Calculated properties

Task: estimate the HSE06 result for SrZnCl4 (I41/a).
Answer: net magnetic moment μ 0.0 μB per atom

Task: estimate the r2SCANh result for ordered CuGa$_{0.9375}$Al$_{0.0625}$TeS (P1).
Answer: net magnetic moment μ 0.0 μB per atom

Q: What does r²SCAN give for GaCu$_{3}$Dy$_{4}$ (R-3m) (remark: 4f moments left out)?
A: The net magnetic moment μ is 0.0 μB per atom.

Q: What does r²SCAN give for HfFeAl5 (P4/mmm)?
A: The net magnetic moment μ is 0.0 μB per atom.

Task: estimate the r²SCAN result for silver nitrate (R3c).
Answer: net magnetic moment μ 0.0 μB per atom

Task: estimate the HSE06 result for trigonal Na3InCl6 (P-31c).
Answer: net magnetic moment μ 0.0 μB per atom

Q: What does r²SCAN give for Cd$_{2}$KGe$_{2}$ (I4/mmm)?
A: The net magnetic moment μ is 0.0 μB per atom.

Q: What does r2SCAN+rVV10 give for sodium yttrium bromide (P2$_{1}$/c)?
A: The net magnetic moment μ is 0.0 μB per atom.

Task: estimate the r²SCAN result for barium orthoplumbate (Pbam).
Answer: net magnetic moment μ 0.0 μB per atom

Q: What does r2SCAN+D4 give for Zn$_{2}$TeCl$_{3}$ (P2$_{1}$/c)?
A: The net magnetic moment μ is 0.0 μB per atom.

Task: estimate the optB86b-vdW result for Si$_{2}$Te (Cmcm).
Answer: net magnetic moment μ 0.0 μB per atom

Task: estimate the r2SCAN+U result for CoZn$_{2}$TeO$_{6}$ (C2/c) (remark: the magnetic order is undecided).
Answer: net magnetic moment μ 0.0 μB per atom

Task: estimate the r²SCAN result for Nb2V2C3 (C2/m).
Answer: net magnetic moment μ 0.0 μB per atom

Task: estimate the r²SCAN result for Al$_{2}$SeS$_{2}$ (Cc).
Answer: net magnetic moment μ 0.0 μB per atom

Q: What does r²SCAN give for Rh$_{3}$W (P6$_{3}$/mmc)?
A: The net magnetic moment μ is 0.0 μB per atom.

Q: What does r2SCAN+U give for CaVP$_{2}$O$_{8}$ (C2/m)?
A: The net magnetic moment μ is 0.0 μB per atom.